Simulation summary

When thallium chloride (TlCl) [Pm3̄m, #221] is calculated with PBE, the G_VRH is 8.03 GPa, the E_VRH is 21.53 GPa, the energy relative to the rock-salt phase is 46.46 meV atom⁻¹, the ν (Hill average) is 0.341 and the longitudinal wave speed c_L in a polycrystal is 2.219 km/s. As measured, TlCl (Pm-3m) has a shear modulus of 9 GPa, a Young's modulus of 24 GPa, a Poisson's ratio of 0.33 and a longitudinal speed of sound of 2.271 km/s (CsCl type, 298 K, Hill average from single-crystal constants, ultrasonic pulse). When α-quartz SiO₂ is calculated with PET-OMAD-S (machine-learned potential), the G_VRH is 40.75 GPa, the E_VRH is 87.54 GPa and the structural energy difference relative to the P41212 form is -0.20 meV atom⁻¹. In the lab, it shows a shear modulus of 29.47 GPa (quartz, single crystal, for shear mode of quartz microbalance plate, not isotropic average) and a Young's modulus of 76 GPa (quartz, single crystal, whisker, tensile along whisker axis). We ran PET-OMat-S (machine-learned potential) on RuCuAl [F-43m] and found that its G_VRH is 10.19 GPa, its E_VRH is 29.89 GPa, its C11 is 157.5 GPa, its C12 is 144.9 GPa, its C44 is 14.06 GPa and its ν (Hill average) is 0.467. When LaSbTi2O6 [R3] is calculated with PET-OMat-S (machine-learned potential), the G_VRH is 45.96 GPa, the E_VRH is 119.8 GPa, the C11 is 191.4 GPa, the C12 is 109.2 GPa, the C13 is 62.94 GPa and the C33 is 115.8 GPa. We ran GFN1-xTB (tight binding) on Sn5Ge3Si4 [P3m1] and found that its G_VRH is 22.26 GPa, its E_VRH is 59.54 GPa, its C11 is 86.64 GPa, its C12 is 42.55 GPa, its C13 is 44.09 GPa and its C33 is 120.1 GPa. We ran SevenNet-l3i5 (machine-learned potential) on cubic ZrO2 [Fm-3m] and found that its G_VRH is 93.41 GPa, its E_VRH is 247.1 GPa, its C11 is 459.4 GPa, its C12 is 118.3 GPa, its C44 is 60.94 GPa and its ν (Hill average) is 0.323. Experimentally, it has a Young's modulus of 200 GPa (cubic, ceramic, 293 K), a C11 of 410 GPa (cubic, single crystal), a C12 of 110 GPa (cubic, single crystal), a C44 of 60 GPa (cubic, single crystal) and a Poisson's ratio of 0.31 (cubic, 298 K). Experimentally, ZrO2 (monoclinic, P21/c) has a shear modulus of 96.3 GPa (polycrystal, 298 K). When W3MoFe8 [P3m1] is calculated with SevenNet-0 (machine-learned potential), the G_VRH is 85.45 GPa, the E_VRH is 232.9 GPa, the C11 is 423.4 GPa, the C12 is 231.3 GPa, the C13 is 209.4 GPa and the C33 is 400.3 GPa. When chromium molybdenum carbide (CrMoC) [I4̄m2, #119] is calculated with PET-OMat-S (machine-learned potential), the G_VRH is 129.4 GPa, the E_VRH is 320.6 GPa, the C11 is 535.3 GPa, the C12 is 101.6 GPa, the C13 is 106.1 GPa and the C33 is 252.2 GPa. We ran PET-OMat-S+D3(BJ) (machine-learned potential) on mercury zinc sulfide (HgZnS₂) [P3m1, #156] and found that its G_VRH is 21.10 GPa, its E_VRH is 56.92 GPa, its C11 is 84.22 GPa, its C12 is 46.95 GPa, its C13 is 46.83 GPa and its C33 is 124.3 GPa. When ScIn2GaO6 [R-3] (R-3 order with 100% unlike pairs) is calculated with SevenNet-0+D3(BJ) (machine-learned potential), the G_VRH is 61.40 GPa, the E_VRH is 164.5 GPa, the ω_max(Γ) of the simulation cell is 630.5 1/cm, the E − E(R3 ordering) is 4.012 meV atom⁻¹, the ν (Hill average) is 0.340 and the longitudinal wave speed c_L in a polycrystal is 6.425 km/s. When HfZrSiGe [Pm] is calculated with PET-OMAD-S (machine-learned potential), the G_VRH is 72.17 GPa, the E_VRH is 183.0 GPa, the ω_max(Γ) of the simulation cell is 383.3 1/cm, the ν (Hill average) is 0.268, the longitudinal wave speed c_L in a polycrystal is 5.098 km/s and the transverse wave speed c_T in a polycrystalline solid is 2.870 km/s. When PtMg₂ intermetallic [Fm3̄m, #225] is calculated with MACE-MPA-0 (machine-learned potential), the G_VRH is 23.13 GPa, the E_VRH is 62.00 GPa, the C11 is 104.9 GPa, the C12 is 44.63 GPa and the C44 is 19.35 GPa. When HfNbN2 [P-6m2] is calculated with PET-MAD-S 1.6 (machine-learned potential), the G_VRH is 181.2 GPa, the E_VRH is 433.5 GPa, the C11 is 486.1 GPa, the C12 is 138.8 GPa, the C13 is 83.70 GPa and the C33 is 557.6 GPa. We ran r²SCAN+D3(BJ) on cadmium iodide (CdI₂) [P4₂/nmc, #137] and found that its G_VRH is 5.62 GPa, its E_VRH is 14.74 GPa, its C11 is 31.48 GPa, its C12 is 3.38 GPa and its C13 is 9.33 GPa. In the lab, CdI2 (CdI2 type, P-3m1) shows a shear modulus of 8.51 GPa (298 K, Hill average of single-crystal elastic constants, Brillouin scattering). We ran PBEsol on HgCdTe2 [R3m] and found that its G_VRH is 14.05 GPa, its E_VRH is 37.88 GPa, its C11 is 64.84 GPa, its C12 is 32.44 GPa, its C13 is 28.08 GPa and its C33 is 67.94 GPa. We ran PET-OMAD-S (machine-learned potential) on H1 O2 Y1 [Pmn2₁, #31] and found that its G_VRH is 60.08 GPa, its E_VRH is 152.8 GPa, its ν (Hill average) is 0.272, its longitudinal wave speed c_L in a polycrystal is 6.524 km/s, its transverse wave speed c_T in a polycrystalline solid is 3.652 km/s and its elastic Debye temperature θ_D is 540.4 K. We ran PBEsol on hafnium vanadium nitride (Hf₃VN₄) [Pm3̄m, #221] (at the lattice parameters of Hf₃TiN₄) and found that its G_VRH is 174.0 GPa, its E_VRH is 430.1 GPa, its C11 is 621.0 GPa, its C12 is 96.19 GPa, its C44 is 131.4 GPa and its ν (Hill average) is 0.236. When scandium indium nitride (ScInN₂) [P4/mmm, #123] is calculated with SevenNet-0 (machine-learned potential), the G_VRH is 91.72 GPa, the E_VRH is 236.1 GPa, the C11 is 314.3 GPa, the C12 is 94.55 GPa, the C13 is 136.7 GPa and the C33 is 299.0 GPa. We ran PBEsol on Ge1 Pb1 Se1 Te1 [P4/mmm, #123] and found that its G_VRH is 32.01 GPa, its E_VRH is 79.14 GPa, its C11 is 87.98 GPa, its C12 is 52.09 GPa, its C13 is 5.53 GPa and its C33 is 148.1 GPa. When PdCo3Si4 [R3] is calculated with MACE-MPA-0 (machine-learned potential), the G_VRH is 90.12 GPa, the E_VRH is 238.3 GPa, the C11 is 346.9 GPa, the C12 is 160.6 GPa, the C13 is 156.7 GPa and the C33 is 369.5 GPa. We ran rigid-ion Morse (force field) on strontium aluminum zirconium oxide (SrAl₂ZrO₆) [P4/mmm, #123] and found that its G_VRH is 86.72 GPa, its E_VRH is 228.2 GPa, its C11 is 263.4 GPa, its C12 is 212.3 GPa, its C13 is 142.0 GPa and its C33 is 336.2 GPa. We ran MACE-MPA-0 (machine-learned potential) on C1 Co1 Mn1 S1 [Pmn2₁, #31] (remark: doubtful: it relaxed to a cell whose proportions differ from the given one's by over 8%) and found that its G_VRH is 35.98 GPa and its E_VRH is 97.45 GPa. When indium gallium aluminum antimonide (In₂GaAlSb₄) [Pmm2, #25] is calculated with MACE-MPA-0 (machine-learned potential), the G_VRH is 20.71 GPa and the E_VRH is 53.96 GPa. When silver telluride (Ag₂Te) [Cmce, #64] is calculated with SevenNet-0 (machine-learned potential), the G_VRH is 8.02 GPa, the E_VRH is 22.90 GPa, the structural energy difference relative to the P21/c form is 28.60 meV atom⁻¹, the ν (Hill average) is 0.427, the longitudinal wave speed c_L in a polycrystal is 2.845 km/s and the transverse wave speed c_T in a polycrystalline solid is 1.017 km/s. When monoclinic InSe [C2/m, #12] is calculated with PBE+D3(BJ), the G_VRH is 18.70 GPa and the E_VRH is 47.28 GPa. When Ge2 O8 Si1 W1 [Cmm2, #35] is calculated with PET-OMat-S (machine-learned potential), the G_VRH is 125.1 GPa and the E_VRH is 317.1 GPa. We ran MACE-MPA-0 (machine-learned potential) on yttrium indium gallium oxide (YIn₂GaO₆) [P6̄m2, #187] and found that its G_VRH is 46.87 GPa, its E_VRH is 127.0 GPa, its C11 is 219.8 GPa, its C12 is 153.3 GPa, its C13 is 91.22 GPa and its C33 is 214.2 GPa. We ran SevenNet-0 (machine-learned potential) on barium hafnium lead oxide (Ba₂HfPbO₆) [P4/mmm, #123] and found that its G_VRH is 73.54 GPa, its E_VRH is 183.6 GPa, its C11 is 219.1 GPa, its C12 is 84.21 GPa, its C13 is 63.15 GPa and its C33 is 236.6 GPa. When antifluorite Mg₂Pb is calculated with PBEsol, the G_VRH is 22.60 GPa, the E_VRH is 56.76 GPa, the C11 is 64.84 GPa, the C12 is 25.70 GPa, the C44 is 24.88 GPa and the ν (Hill average) is 0.256. When it is measured, the shear modulus is 28.3 GPa, the Young's modulus is 68.2 GPa, the C11 is 71.7 GPa, the C12 is 22.1 GPa, the C44 is 30.9 GPa and the Poisson's ratio is 0.21. When BaSrSn intermetallic [Imm2, #44] is calculated with MACE-MPA-0 (machine-learned potential), the G_VRH is 13.11 GPa and the E_VRH is 32.69 GPa. We ran r²SCAN+D3(BJ) on Bi1 Sb1 Te3 [R3m, #160] and found that its G_VRH is 19.86 GPa, its E_VRH is 49.01 GPa, its C11 is 73.83 GPa, its C12 is 18.61 GPa and its C13 is 19.06 GPa. When potassium palladium fluoride (K₂PdF₄) [I4/mmm, #139] is calculated with MACE-MPA-0 (machine-learned potential), the G_VRH is 15.54 GPa, the E_VRH is 41.27 GPa, the C11 is 69.78 GPa, the C12 is 22.61 GPa, the C13 is 26.37 GPa and the C33 is 70.02 GPa.